At the DFT-LDA level, rhombohedral Cs₂InBiI₆ (R3) (remark: doubtful) shows a volume of 44.8 Å3/atom.